First-principles data

Crystal & Symmetry & Case & Theory & Remark & Result \\
\hline
Na3Ba3As2Bi & - & (10-10) film, about 7 Å thick (on the ordered crystal's own axes), with Sr for the outermost Ba & HLE17 & - & electron affinity χ 2.4 eV \\
La2H5 & I41/amd & (110) surface, 9.7 Å film & HISS & - & D(E) averaged from about 0.2 eV below to about 0.2 eV above EF 0.168 states/eV per atom \\
Sb4 Te3 & R-3m, no. 166 & silver-for-antimony substitution (Ag_Sb) (3-fold site), substituted fraction x = 1/16 & DFT-r2SCAN & doubtful: it includes the strain energy of another functional's geometry & ΔE_sub 1.1 eV \\
Al5 W1 & C2/c, no. 15 & - & r²SCAN+SOC & - & D(E) averaged from about 0.4 eV below to about 0.4 eV above EF 0.252 states/eV per atom \\
Al1 Co3 Ga2 & P4/mmm, no. 123 & - & DFT-PBEsol & - & cell volume per atom 11 Å3/atom \\
Al6 B1 P7 & R3m, no. 160 & - & DD-RSH-CAM & - & theoretical largest Eg near the Fermi energy 1.998 eV; theoretical HOMO-LUMO energy gap ΔEHL 1.998 eV \\
La2 Pd6 Sn1 & P-3m1, no. 164 & (10-11) surface plane, 7.7 Å slab & mBEEF & - & E_vac − EF 3.0 eV \\
Ca4 Cu1 & P-1, no. 2 & - & DFT-r2SCAN & - & lattice constant a 6.435 Å; unit-cell parameter b 7.411 Å; unit-cell parameter c 8.549 Å \\